Crystal & Symmetry & Method & Result \\
\hline
Ge$_{2}$Pd$_{4}$Si$_{2}$Zr$_{3}$ & Immm & DFT-r2SCAN & plasma frequency 1.53 eV; rms Fermi velocity 3.29 ×10⁵ m/s; resistivity times mean free path 86.3 ×10⁻¹⁶ Ω m²; lowest plasma frequency 0.98 eV; highest plasma frequency 1.85 eV; resistivity times mean free path along best axis 61.6 ×10⁻¹⁶ Ω m² \\
CrEuO$_{4}$ & I4$_{1}$/amd & DFT-r2SCAN & plasma frequency 0.95 eV; rms Fermi velocity 0.89 ×10⁵ m/s; resistivity times mean free path 59.9 ×10⁻¹⁶ Ω m²; lowest plasma frequency 0.89 eV; highest plasma frequency 1.06 eV; resistivity times mean free path along best axis 46.8 ×10⁻¹⁶ Ω m² \\
Y2Zn2InAl & Cm & DFT-r2SCAN & plasma frequency 3.51 eV; rms Fermi velocity 4.70 ×10⁵ m/s; resistivity times mean free path 21.1 ×10⁻¹⁶ Ω m²; lowest plasma frequency 2.98 eV; highest plasma frequency 3.92 eV; resistivity times mean free path along best axis 17.9 ×10⁻¹⁶ Ω m² \\
Cu$_{2}$Pt & C2/m & DFT-r2SCAN & plasma frequency 5.77 eV; rms Fermi velocity 6.29 ×10⁵ m/s; resistivity times mean free path 10.1 ×10⁻¹⁶ Ω m²; lowest plasma frequency 5.44 eV; highest plasma frequency 6.09 eV; resistivity times mean free path along best axis 9.04 ×10⁻¹⁶ Ω m² \\
Ca$_{2}$HfO$_{6}$Rh & P2$_{1}$/c & DFT-r2SCAN & plasma frequency 0.30 eV; rms Fermi velocity 0.63 ×10⁵ m/s; resistivity times mean free path 386 ×10⁻¹⁶ Ω m²; lowest plasma frequency 0.25 eV; highest plasma frequency 0.33 eV; resistivity times mean free path along best axis 335 ×10⁻¹⁶ Ω m² \\
Co4Al5Si & C2/m & DFT-r2SCAN & plasma frequency 4.21 eV; rms Fermi velocity 4.04 ×10⁵ m/s; resistivity times mean free path 12.2 ×10⁻¹⁶ Ω m²; lowest plasma frequency 3.63 eV; highest plasma frequency 5.04 eV; resistivity times mean free path along best axis 8.43 ×10⁻¹⁶ Ω m² \\
Ga$_{2}$Zr$_{3}$ & P4/mbm & DFT-r2SCAN & plasma frequency 2.26 eV; rms Fermi velocity 2.47 ×10⁵ m/s; resistivity times mean free path 25.2 ×10⁻¹⁶ Ω m²; lowest plasma frequency 2.06 eV; highest plasma frequency 2.36 eV; resistivity times mean free path along best axis 22.9 ×10⁻¹⁶ Ω m² \\
C$_{4}$NbSc$_{5}$ & C2/m & DFT-r2SCAN & plasma frequency 1.95 eV; rms Fermi velocity 2.59 ×10⁵ m/s; resistivity times mean free path 37.9 ×10⁻¹⁶ Ω m²; lowest plasma frequency 1.49 eV; highest plasma frequency 2.30 eV; resistivity times mean free path along best axis 28.1 ×10⁻¹⁶ Ω m² \\
AuMg$_{4}$Pt$_{3}$ & P4/mmm & DFT-r2SCAN & plasma frequency 6.47 eV; rms Fermi velocity 10.7 ×10⁵ m/s; resistivity times mean free path 13.4 ×10⁻¹⁶ Ω m²; lowest plasma frequency 5.92 eV; highest plasma frequency 7.44 eV; resistivity times mean free path along best axis 10.9 ×10⁻¹⁶ Ω m² \\
Ca2Pt3Si5 & Ibam & DFT-r2SCAN & plasma frequency 3.39 eV; rms Fermi velocity 5.28 ×10⁵ m/s; resistivity times mean free path 24.1 ×10⁻¹⁶ Ω m²; lowest plasma frequency 2.99 eV; highest plasma frequency 3.82 eV; resistivity times mean free path along best axis 19.9 ×10⁻¹⁶ Ω m² \\
ScPdAu6 & C2/m & DFT-r2SCAN & plasma frequency 4.86 eV; rms Fermi velocity 6.46 ×10⁵ m/s; resistivity times mean free path 14.3 ×10⁻¹⁶ Ω m²; lowest plasma frequency 4.48 eV; highest plasma frequency 5.10 eV; resistivity times mean free path along best axis 13.1 ×10⁻¹⁶ Ω m² \\
Cu$_{5}$GaSc$_{6}$ & Cmmm & DFT-r2SCAN & plasma frequency 3.88 eV; rms Fermi velocity 4.04 ×10⁵ m/s; resistivity times mean free path 14.0 ×10⁻¹⁶ Ω m²; lowest plasma frequency 3.79 eV; highest plasma frequency 3.97 eV; resistivity times mean free path along best axis 13.2 ×10⁻¹⁶ Ω m² \\
orthorhombic Cu5Pt2B & Pbam, #55 & DFT-r2SCAN & plasma frequency 5.94 eV; rms Fermi velocity 7.14 ×10⁵ m/s; resistivity times mean free path 10.6 ×10⁻¹⁶ Ω m²; lowest plasma frequency 5.39 eV; highest plasma frequency 6.22 eV; resistivity times mean free path along best axis 9.66 ×10⁻¹⁶ Ω m² \\
SrLaPt2As2 & P-3m1 & DFT-r2SCAN & plasma frequency 3.63 eV; rms Fermi velocity 7.52 ×10⁵ m/s; resistivity times mean free path 28.4 ×10⁻¹⁶ Ω m²; lowest plasma frequency 0.56 eV; highest plasma frequency 4.43 eV; resistivity times mean free path along best axis 19.1 ×10⁻¹⁶ Ω m² \\
Co$_{3}$PdPt$_{12}$ & P4/mmm & DFT-r2SCAN & plasma frequency 5.28 eV; rms Fermi velocity 4.22 ×10⁵ m/s; resistivity times mean free path 8.35 ×10⁻¹⁶ Ω m²; lowest plasma frequency 4.84 eV; highest plasma frequency 5.48 eV; resistivity times mean free path along best axis 7.83 ×10⁻¹⁶ Ω m² \\
Pd$_{2}$Pt$_{4}$Rh$_{3}$ & C2/m & DFT-r2SCAN & plasma frequency 5.78 eV; rms Fermi velocity 4.13 ×10⁵ m/s; resistivity times mean free path 7.11 ×10⁻¹⁶ Ω m²; lowest plasma frequency 5.31 eV; highest plasma frequency 6.16 eV; resistivity times mean free path along best axis 6.37 ×10⁻¹⁶ Ω m² \\
Al$_{2}$GaMg & P4/mmm & DFT-r2SCAN & plasma frequency 9.72 eV; rms Fermi velocity 14.2 ×10⁵ m/s; resistivity times mean free path 7.63 ×10⁻¹⁶ Ω m²; lowest plasma frequency 9.68 eV; highest plasma frequency 9.78 eV; resistivity times mean free path along best axis 7.57 ×10⁻¹⁶ Ω m² \\
YScC & P21/m & r²SCAN+rVV10 & plasma frequency 2.45 eV; rms Fermi velocity 3.32 ×10⁵ m/s; resistivity times mean free path 27.5 ×10⁻¹⁶ Ω m²; lowest plasma frequency 1.62 eV; highest plasma frequency 2.80 eV; resistivity times mean free path along best axis 21.2 ×10⁻¹⁶ Ω m² \\
Pt$_{2}$Zn$_{13}$ & P-1 & DFT-r2SCAN & plasma frequency 5.48 eV; rms Fermi velocity 8.73 ×10⁵ m/s; resistivity times mean free path 15.4 ×10⁻¹⁶ Ω m²; lowest plasma frequency 5.01 eV; highest plasma frequency 5.94 eV; resistivity times mean free path along best axis 13.6 ×10⁻¹⁶ Ω m² \\
AlCu$_{6}$Ga$_{2}$ & C2/m & DFT-r2SCAN & plasma frequency 7.53 eV; rms Fermi velocity 10.8 ×10⁵ m/s; resistivity times mean free path 9.69 ×10⁻¹⁶ Ω m²; lowest plasma frequency 7.23 eV; highest plasma frequency 7.74 eV; resistivity times mean free path along best axis 9.42 ×10⁻¹⁶ Ω m² \\
SmRu2 & Fd-3m & DFT-r2SCAN & plasma frequency 3.88 eV; rms Fermi velocity 3.54 ×10⁵ m/s; resistivity times mean free path 13.0 ×10⁻¹⁶ Ω m²; spin polarisation of current -25 % \\
Ag$_{12}$In$_{5}$Sr$_{2}$ & R-3m & DFT-r2SCAN & plasma frequency 4.06 eV; rms Fermi velocity 6.93 ×10⁵ m/s; resistivity times mean free path 22.1 ×10⁻¹⁶ Ω m²; lowest plasma frequency 4.00 eV; highest plasma frequency 4.18 eV; resistivity times mean free path along best axis 21.3 ×10⁻¹⁶ Ω m² \\
B$_{2}$C$_{2}$Pr & P4/mbm & DFT-r2SCAN & plasma frequency 5.16 eV; rms Fermi velocity 7.82 ×10⁵ m/s; resistivity times mean free path 15.5 ×10⁻¹⁶ Ω m²; lowest plasma frequency 4.89 eV; highest plasma frequency 5.29 eV; resistivity times mean free path along best axis 15.1 ×10⁻¹⁶ Ω m² \\
La3Rh7Ir2 & R-3m & DFT-r2SCAN & plasma frequency 3.27 eV; rms Fermi velocity 2.69 ×10⁵ m/s; resistivity times mean free path 13.6 ×10⁻¹⁶ Ω m²; lowest plasma frequency 2.96 eV; highest plasma frequency 3.41 eV; resistivity times mean free path along best axis 12.8 ×10⁻¹⁶ Ω m² \\